Relaxed structures from a DFT study of Se on As's site at the As core of the 90° Shockley partial in GaAs (F-43m)

They can include metastable forms and reference structures, such as a clean host or a free molecule. Learned potentials proposed many of the starting structures, and made any amorphous part.

The defect in the dipole's cell (As287Ga288Se, charge -1), relaxed in r2SCAN:
576
Lattice="19.6274 -19.6999 0.0151 21.968 19.6999 -0.0305 0 0 16.0337" pbc="T T T"
As 20.434 -16.827 0.027
Ga 22.724 -16.002 0.02
As 15.688 -13.519 0.023
As 22.621 -13.546 0.012
Ga 18.007 -12.704 0.02
As 10.981 -10.253 0.026
As 17.968 -10.244 0.012
Ga 20.286 -9.433 0.006
As 20.313 -6.975 0.003
Ga 29.451 -6.246 0
Ga 8.591 -6.12 0.023
Ga 15.697 -6.135 0.001
As 29.44 -3.822 -0.007
As 8.499 -3.663 0.024
As 36.176 -3.723 0.044
Ga 3.806 -2.871 0.025
Ga 18.183 -2.864 -0.004
As 18.528 -0.42 -0.005
As 38.131 -0.414 0.03
Ga 27.925 0.309 -0.01
Ga 1.11 0.414 0.04
As 21.148 2.871 -0.011
As 35.452 2.88 0.025
Ga 23.487 3.697 -0.011
Ga 37.77 3.722 0.005
Ga 16.643 3.758 -0.005
As 30.627 6.049 0.029
As 16.71 6.195 -0.001
As 23.589 6.155 -0.007
Ga 19.004 6.999 -0.008
Ga 25.923 6.961 -0.003
Ga 32.948 6.955 0.009
As 19.018 9.448 -0.001
As 25.95 9.425 -0.002
Ga 14.418 10.226 0.014
Ga 28.277 10.244 0.012
Ga 21.317 10.268 -0.006
As 14.381 12.669 0.047
As 21.273 12.723 -0.003
As 28.246 12.712 -0.001
Ga 16.653 13.52 0.013
Ga 23.578 13.541 -0.006
As 23.467 15.996 -0.008
Ga 18.815 16.826 0.01
Ga 31.71 -3.036 0.101
As 3.45 -0.419 0.089
Ga 7.909 0.396 0.064
Ga 35.79 0.429 0.052
Ga 30.63 3.536 0.056
Se 31.47 -0.579 0.189
Ga 13.884 0.623 0.267
Ga 11.642 0.612 1.305
Ga 12.172 -6.05 1.948
As 12.234 -3.568 1.855
Ga 24.327 0.409 1.923
As 10.972 2.934 1.896
Ga 8.706 7.014 1.943
As 16.987 -16.806 2.037
Ga 19.29 -15.984 2.032
As 19.173 -13.531 2.022
As 26.048 -13.507 1.989
Ga 14.506 -12.704 2.031
Ga 21.476 -12.719 2.015
As 21.431 -10.266 2.009
As 28.304 -10.256 1.981
As 14.48 -10.233 2.017
Ga 30.614 -9.495 1.992
Ga 9.816 -9.394 2.035
Ga 16.811 -9.415 2.02
Ga 23.73 -9.445 2.005
As 30.59 -7.07 1.992
As 16.839 -6.951 2.021
As 23.743 -6.999 2
As 9.824 -6.901 2.022
Ga 26.043 -6.199 1.992
Ga 19.174 -6.144 2.01
As 26.111 -3.76 1.986
As 5.021 -3.676 2.036
As 19.297 -3.686 2.013
Ga 21.635 -2.856 1.994
Ga 28.376 -2.897 1.987
Ga 14.677 -2.806 1.978
As 28.916 -0.548 2.004
As 21.963 -0.409 1.978
Ga 17.494 0.416 2.025
Ga 39.285 0.44 2.003
As 4.241 2.87 2.009
As 17.718 2.874 1.998
As 24.656 2.86 1.977
Ga 27.045 3.644 1.982
Ga 20.023 3.701 1.996
Ga 34.236 3.67 2.039
Ga 6.495 3.752 1.965
Ga 13.214 3.825 1.966
As 27.1 6.12 1.991
As 34.148 6.14 2.013
As 13.271 6.244 1.994
As 20.129 6.159 1.996
Ga 29.455 6.908 2.03
Ga 15.572 6.999 2.002
Ga 22.44 6.985 1.996
As 15.573 9.437 2.012
As 22.471 9.444 1.999
As 29.47 9.406 2.012
Ga 17.863 10.257 2.002
Ga 24.788 10.265 2
As 17.818 12.706 2.005
As 24.757 12.727 2.001
Ga 20.106 13.534 2.001
Ga 27.077 13.561 2.006
As 19.993 15.988 1.998
Ga 22.277 16.817 1.994
As 21.967 19.275 2.001
Ga 32.856 -6.221 2.064
As 32.8 -3.77 2.134
Ga 35.039 -2.886 2.057
Ga 7.34 -2.795 2.071
As 15.205 -0.396 2.057
As 34.68 -0.439 2.087
Ga 4.65 0.421 2.077
As 31.897 2.765 2.084
As 7.032 -0.341 2.209
Ga 32.273 0.33 2.343
As 11.751 -0.36 3.634
Ga 27.651 0.337 3.827
Ga 11.185 -2.749 3.916
Ga 9.861 3.803 3.926
As 9.849 6.235 3.939
As 20.443 -16.823 4.036
Ga 22.734 -15.997 4.032
As 15.7 -13.518 4.032
As 22.621 -13.546 4.02
Ga 18.016 -12.703 4.028
Ga 24.912 -12.724 4.009
As 10.98 -10.261 4.035
As 24.863 -10.278 4.005
As 17.976 -10.247 4.02
Ga 27.157 -9.478 3.992
Ga 13.303 -9.383 4.014
Ga 20.292 -9.435 4.014
As 20.319 -6.979 4.01
As 27.15 -7.049 3.994
As 13.317 -6.894 3.989
Ga 29.455 -6.319 3.999
Ga 22.63 -6.154 4.003
Ga 15.674 -6.104 4.023
Ga 8.668 -6.005 4.032
As 29.433 -3.916 3.954
As 22.741 -3.701 4
As 36.219 -3.736 4.024
As 15.768 -3.638 4.03
As 8.694 -3.496 4.037
Ga 3.78 -2.881 4.029
Ga 25.054 -2.883 3.984
Ga 18.151 -2.844 4.013
As 3.446 -0.425 4.03
As 25.331 -0.436 3.968
As 38.21 -0.41 4.012
Ga 1.13 0.421 4.018
Ga 14.05 0.399 4.044
Ga 20.861 0.423 4.012
Ga 35.896 0.447 3.985
As 28.178 2.775 3.992
As 14.287 2.874 3.953
As 21.159 2.874 3.994
As 35.472 2.885 4.035
As 7.577 2.997 3.994
Ga 16.581 3.691 3.995
Ga 23.499 3.696 3.98
Ga 37.784 3.728 4.015
As 30.623 6.027 4.043
As 16.68 6.148 4.002
As 23.601 6.16 3.992
Ga 32.945 6.945 4.019
Ga 12.138 7.024 3.996
Ga 18.98 6.97 3.998
Ga 25.935 6.976 3.989
As 19.005 9.424 4.001
As 25.971 9.449 3.997
As 12.126 9.451 3.998
Ga 14.425 10.235 4.013
Ga 21.305 10.253 4.002
Ga 28.305 10.285 4.005
As 14.397 12.673 4.032
As 21.264 12.71 4.004
As 28.305 12.774 4.002
Ga 16.673 13.514 4.011
Ga 23.567 13.53 4.002
As 23.45 15.985 4
Ga 18.849 16.826 4.005
As 18.512 -0.401 4.07
Ga 30.624 3.503 4.081
Ga 31.645 -3.031 4.174
Ga 8.07 0.606 4.295
As 31.283 -0.621 4.569
Ga 10.309 0.6 5.332
As 28.903 -0.583 5.703
Ga 28.451 -2.983 5.943
As 10.944 2.923 5.907
Ga 19.289 -15.988 6.045
As 19.174 -13.532 6.035
As 26.047 -13.506 6.027
Ga 14.512 -12.697 6.031
Ga 21.479 -12.717 6.028
As 21.435 -10.261 6.02
As 28.308 -10.26 5.995
As 14.483 -10.23 6.015
Ga 30.608 -9.476 6.019
Ga 9.814 -9.394 6.034
Ga 16.814 -9.419 6.021
Ga 23.737 -9.436 6.007
As 16.846 -6.96 6.013
As 23.756 -6.986 6.007
As 30.6 -7.05 6.02
As 9.822 -6.903 6.035
Ga 26.063 -6.187 5.997
Ga 19.178 -6.149 6.012
Ga 12.168 -6.05 6.012
As 4.995 -3.706 6.025
As 19.301 -3.694 6.006
As 26.143 -3.74 5.989
As 12.22 -3.562 6.009
Ga 21.635 -2.863 6.002
Ga 35.083 -2.922 6.023
Ga 7.3 -2.815 6.021
As 34.863 -0.457 5.973
As 21.965 -0.416 6.009
Ga 24.284 0.433 5.976
Ga 39.324 0.435 6.012
As 4.237 2.874 6.025
As 17.696 2.872 6.005
As 24.634 2.877 5.989
Ga 13.234 3.717 5.966
Ga 20.017 3.692 5.995
Ga 27.006 3.679 5.96
Ga 34.254 3.686 6.049
Ga 6.501 3.753 6.024
As 27.087 6.144 5.996
As 13.258 6.167 5.983
As 20.123 6.153 6.002
As 34.161 6.151 6.023
Ga 29.439 6.935 6.015
Ga 8.711 7.003 5.96
Ga 15.552 6.976 6.003
Ga 22.438 6.974 5.996
As 15.565 9.422 6.013
As 22.466 9.434 6.004
As 29.463 9.424 6.011
Ga 17.861 10.237 6.005
Ga 24.784 10.25 6.002
As 17.826 12.684 6.004
As 24.747 12.711 6.004
Ga 20.11 13.53 6.01
Ga 27.064 13.538 6.001
As 20.003 15.986 6.01
Ga 22.288 16.822 6.011
As 22.024 19.286 6.016
As 16.984 -16.813 6.053
Ga 32.891 -6.266 6.067
As 32.86 -3.835 6.113
Ga 14.631 -2.776 6.056
As 6.75 -0.404 6.101
Ga 4.471 0.411 6.07
Ga 17.318 0.426 6.067
As 31.935 2.783 6.127
As 14.925 -0.327 6.196
Ga 32.589 0.387 6.374
As 10.195 -0.387 7.642
Ga 27.883 0.409 7.82
Ga 10.807 -2.774 7.918
As 25.483 -0.42 7.912
Ga 9.875 3.77 7.926
Ga 22.732 -15.995 8.042
As 15.685 -13.526 8.041
As 22.63 -13.538 8.031
Ga 18.006 -12.706 8.038
Ga 24.911 -12.678 8.018
As 10.978 -10.253 8.043
As 17.969 -10.246 8.03
As 24.878 -10.235 8.014
Ga 13.31 -9.413 8.021
Ga 20.288 -9.431 8.024
Ga 27.182 -9.435 7.998
As 20.318 -6.972 8.02
As 27.196 -6.989 8.003
As 13.347 -6.94 7.995
Ga 29.5 -6.197 8.014
Ga 8.589 -6.118 8.039
Ga 15.695 -6.136 8.019
Ga 22.636 -6.15 8.011
As 36.22 -3.785 8.014
As 8.496 -3.661 8.042
As 15.82 -3.68 8.012
As 22.755 -3.691 8.004
As 29.553 -3.742 7.995
Ga 3.808 -2.874 8.047
Ga 18.178 -2.863 8.014
Ga 25.077 -2.861 7.983
As 18.523 -0.418 8.013
As 38.239 -0.431 8.017
Ga 20.844 0.427 7.994
Ga 35.936 0.386 7.963
As 28.188 2.848 7.958
As 35.457 2.828 8.044
As 7.632 2.876 8.005
As 21.146 2.876 8.004
As 14.362 3.004 8.004
Ga 23.485 3.703 7.993
Ga 37.765 3.716 8.03
Ga 16.642 3.761 8.009
As 30.608 6.092 8.029
As 9.842 6.203 7.958
As 16.708 6.199 8.01
As 23.587 6.16 8.006
Ga 12.139 6.981 7.985
Ga 19.004 7 8.008
Ga 25.922 6.963 8.006
Ga 32.941 6.956 8.02
As 12.131 9.41 7.991
As 19.017 9.448 8.015
As 25.948 9.427 8.012
Ga 14.426 10.212 8.025
Ga 28.276 10.244 8.018
Ga 21.318 10.264 8.011
As 21.274 12.718 8.016
As 28.244 12.712 8.013
Ga 16.68 13.475 8.01
Ga 23.58 13.536 8.014
As 23.47 15.992 8.016
Ga 18.845 16.804 8.017
As 20.444 -16.825 8.052
As 3.466 -0.421 8.12
Ga 1.136 0.417 8.082
Ga 7.905 0.395 8.084
Ga 30.594 3.603 8.06
As 14.397 12.648 8.057
Ga 31.864 -3.02 8.182
Ga 13.884 0.622 8.283
As 32.429 -0.636 8.678
Ga 11.642 0.611 9.321
As 34.687 -0.609 9.817
As 12.233 -3.567 9.872
As 28.737 -0.473 9.899
Ga 24.323 0.423 9.935
As 10.973 2.932 9.912
As 19.173 -13.532 10.04
As 26.048 -13.509 10.007
Ga 14.471 -12.743 10.043
Ga 21.479 -12.714 10.032
As 14.463 -10.26 10.033
As 21.437 -10.259 10.025
As 28.302 -10.261 9.998
Ga 30.611 -9.511 10.004
Ga 9.815 -9.391 10.049
Ga 16.798 -9.431 10.035
Ga 23.739 -9.432 10.02
As 30.596 -7.087 10.004
As 16.833 -6.962 10.037
As 23.761 -6.981 10.014
As 9.823 -6.898 10.038
Ga 26.066 -6.173 10.003
Ga 19.169 -6.149 10.025
Ga 12.171 -6.048 9.964
As 19.295 -3.689 10.027
As 26.151 -3.717 9.992
Ga 35.094 -3.025 10.033
Ga 21.633 -2.856 10.005
Ga 28.457 -2.932 9.992
Ga 14.675 -2.805 9.996
As 21.963 -0.408 9.991
Ga 17.494 0.419 10.043
Ga 39.276 0.431 10.037
As 4.244 2.868 10.03
As 17.719 2.878 10.014
As 24.641 2.87 9.991
Ga 34.153 3.568 10.03
Ga 20.026 3.705 10.014
Ga 27.018 3.656 9.998
Ga 6.497 3.751 9.984
Ga 13.215 3.822 9.982
As 27.093 6.128 10.008
As 34.102 6.072 10.019
As 13.272 6.24 10.011
As 20.128 6.163 10.016
Ga 29.441 6.933 10.041
Ga 8.705 7.009 9.959
Ga 15.574 6.993 10.018
Ga 22.442 6.984 10.015
As 15.575 9.429 10.031
As 22.47 9.444 10.02
As 29.464 9.422 10.026
Ga 17.865 10.25 10.024
Ga 24.789 10.26 10.02
As 17.82 12.698 10.03
As 24.756 12.723 10.023
Ga 20.107 13.526 10.023
Ga 27.077 13.556 10.025
As 19.994 15.979 10.024
Ga 22.277 16.814 10.018
As 21.962 19.272 10.033
As 16.99 -16.815 10.054
Ga 19.293 -15.984 10.053
Ga 32.882 -6.313 10.104
As 5.02 -3.68 10.058
Ga 7.339 -2.797 10.091
As 15.205 -0.395 10.075
Ga 4.652 0.419 10.107
As 31.704 2.762 10.113
As 32.85 -3.89 10.199
As 7.033 -0.343 10.233
Ga 30.986 0.387 10.347
As 11.752 -0.36 11.651
Ga 11.186 -2.748 11.934
Ga 27.644 0.379 11.902
Ga 9.862 3.799 11.942
Ga 22.735 -15.999 12.05
As 15.677 -13.541 12.043
As 22.619 -13.548 12.036
Ga 18 -12.718 12.04
Ga 24.91 -12.726 12.025
As 10.979 -10.262 12.047
As 17.967 -10.259 12.034
As 24.86 -10.28 12.021
Ga 27.154 -9.482 12.006
Ga 13.301 -9.386 12.027
Ga 20.286 -9.441 12.028
As 27.143 -7.051 12.008
As 20.317 -6.983 12.023
As 13.317 -6.896 12.003
Ga 29.452 -6.342 12.005
Ga 22.629 -6.154 12.015
Ga 15.673 -6.106 12.038
As 29.435 -3.932 11.98
As 22.743 -3.699 12.006
As 15.769 -3.639 12.045
Ga 25.057 -2.879 11.995
Ga 18.151 -2.844 12.028
As 25.335 -0.427 11.976
As 38.067 -0.427 11.977
Ga 20.867 0.422 12.032
Ga 35.685 0.414 11.977
As 28.153 2.81 12.024
As 14.288 2.874 11.971
As 21.161 2.874 12.014
As 35.418 2.86 12.026
As 7.579 2.994 12.011
Ga 16.583 3.691 12.013
Ga 23.501 3.695 12.01
Ga 37.756 3.7 12.014
As 16.681 6.148 12.022
As 9.848 6.23 11.954
As 23.602 6.158 12.014
Ga 32.94 6.944 12.028
Ga 12.137 7.017 12.012
Ga 18.98 6.973 12.021
Ga 25.939 6.968 12.02
As 12.125 9.442 12.014
As 19.002 9.429 12.028
As 25.972 9.442 12.021
Ga 14.431 10.202 12.044
Ga 21.304 10.253 12.025
Ga 28.304 10.283 12.03
As 21.26 12.711 12.03
As 28.305 12.771 12.023
Ga 16.67 13.497 12.042
Ga 23.565 13.529 12.024
As 23.445 15.984 12.026
Ga 18.832 16.819 12.022
As 20.444 -16.827 12.055
Ga 8.669 -6.006 12.05
As 36.209 -3.752 12.071
As 8.695 -3.498 12.055
Ga 3.776 -2.884 12.051
As 3.433 -0.428 12.057
As 18.516 -0.401 12.085
Ga 1.11 0.415 12.051
Ga 14.051 0.4 12.062
Ga 30.569 3.602 12.108
As 30.599 6.089 12.074
As 14.406 12.63 12.081
Ga 31.648 -3.055 12.172
Ga 8.074 0.605 12.315
As 31.111 -0.658 12.601
Ga 10.312 0.6 13.35
As 28.85 -0.627 13.761
As 10.945 2.923 13.925
As 19.162 -13.542 14.048
As 26.044 -13.509 14.042
Ga 14.511 -12.699 14.047
Ga 21.469 -12.726 14.041
As 21.426 -10.27 14.035
As 28.302 -10.267 14.01
As 14.483 -10.231 14.028
Ga 30.604 -9.486 14.032
Ga 16.813 -9.421 14.036
Ga 23.726 -9.447 14.023
As 30.581 -7.061 14.037
As 16.846 -6.962 14.027
As 23.74 -6.998 14.021
Ga 19.179 -6.15 14.027
Ga 26.044 -6.204 14.013
Ga 12.169 -6.05 14.028
As 26.103 -3.759 14.005
As 4.997 -3.708 14.043
As 19.303 -3.695 14.018
As 12.222 -3.563 14.025
Ga 28.406 -3.033 13.967
Ga 21.638 -2.865 14.015
Ga 7.302 -2.816 14.039
As 34.767 -0.463 14.046
As 21.979 -0.419 14.025
Ga 24.305 0.424 14.013
Ga 39.197 0.42 14.019
As 4.238 2.872 14.041
As 17.697 2.871 14.023
As 24.637 2.869 14.021
Ga 13.235 3.718 13.984
Ga 20.018 3.69 14.016
Ga 27.011 3.657 14.031
Ga 6.502 3.751 14.04
As 27.091 6.129 14.032
As 13.258 6.167 14.002
As 20.124 6.151 14.021
As 34.157 6.158 14.033
Ga 8.709 6.998 13.975
Ga 15.554 6.969 14.028
Ga 22.439 6.972 14.019
As 15.567 9.413 14.048
As 22.468 9.432 14.024
As 29.462 9.426 14.043
Ga 17.856 10.247 14.034
Ga 24.785 10.248 14.023
As 17.813 12.7 14.048
As 24.748 12.709 14.023
Ga 20.099 13.54 14.033
Ga 27.065 13.536 14.02
As 19.981 16 14.037
Ga 22.27 16.827 14.029
As 21.94 19.285 14.023
As 16.963 -16.819 14.056
Ga 19.276 -15.998 14.053
Ga 9.816 -9.397 14.052
As 9.824 -6.905 14.051
Ga 32.87 -6.274 14.085
As 32.823 -3.837 14.132
Ga 35.044 -2.925 14.063
Ga 14.633 -2.776 14.073
As 6.752 -0.405 14.118
Ga 4.473 0.409 14.085
Ga 17.32 0.425 14.084
As 31.922 2.806 14.1
Ga 34.236 3.697 14.057
Ga 29.436 6.941 14.069
As 14.926 -0.326 14.212
Ga 32.503 0.405 14.252
As 10.198 -0.388 15.659
Ga 10.809 -2.776 15.934
As 25.496 -0.441 15.949
Ga 9.876 3.772 15.943
Ga 24.901 -12.691 16.034
As 24.862 -10.253 16.03
Ga 27.163 -9.461 16.013
Ga 13.313 -9.412 16.037
As 27.156 -7.026 16.02
As 13.349 -6.939 16.011
Ga 22.629 -6.156 16.029
As 15.823 -3.679 16.027
As 22.742 -3.698 16.022
Ga 25.061 -2.873 16.015
Ga 20.851 0.422 16.01
As 28.218 2.78 16.005
As 7.633 2.877 16.021
As 14.361 3.004 16.021
As 9.842 6.206 15.975
Ga 12.138 6.986 16.003
As 12.127 9.417 16.01
